2H-MoSe2 (P63/mmc) with Re on 3.12% of the Mo sites (5.0×10²⁰ cm⁻³), bulk layered crystal, periodic array of neutral dopants, at the undoped r2SCAN+rVV10 lattice, no spin-orbit coupling by LAK on r²SCAN+rVV10 geometries (remark: the same calculation in HSE06 missed its lab check; the sampled k-points may miss some valleys) → optical effective mass of the undoped host with the same number of electrons added in a jellium background 0.667 mₑ, unscreened plasma frequency of the undoped host with the same number of electrons in a jellium background 1.02 eV
Sn-doped GaAs (F-43m, 6.25% of Ga sites substituted, 1.4×10²¹ cm⁻³), neutral dopants arranged periodically, fixed undoped r2SCAN cell, without spin-orbit interaction by LAK on r²SCAN geometries (remark: not checked against measurements) → number of conduction-band electrons per donor 1
amorphous Si3N4 film surface with NH2 and NH site densities of 4.3 and 4.3 nm⁻², respectively, reaction [C5H7O2]* + Ru(dmbd)(CO)3 → [C5H7O2]Ru(dmbd)(CO)2* + CO (Ru(dmbd)(CO)3 = tricarbonyl(2,3-dimethylbutadiene)ruthenium) at a full inhibitor layer of acetylacetone (enol) (bound by Hacac + NH2* → C5H7O2* + NH3; 3.4 per nm²), less one molecule per cell,, surface cell area 1.16 nm², p = 10 Pa by transition-state theory on HSE06-D3(BJ)//r²SCAN+rVV10 (remark: not checked against measurements; an unconfirmed saddle; its edge-sharing tetrahedra may be unusually reactive; one patch of a glass that a learned potential made; the slab has a lower form; with estimated vibrations) → kB T² d ln k/dT for the reaction from the adsorbed state at 250 °C 1.88 eV, log10(k/s⁻¹) from the adsorbed state at 250 °C -3.9, lg(k_rev/s⁻¹), T = 250 °C 6.8, log10 of the reaction probability per impingement at T = 250 °C -16.7
quartz (SiO2) [P3221], F dopant on an O site (F_O), charge -1, atom: O with 2 Si at 1.59 to 1.74 Å, 2.4 Å from the defect by r2SCAN meta-GGA → ground-state Bader charge of O -1.61 e, Bader charge difference Δq of O (defective minus pristine crystal) 0.01 e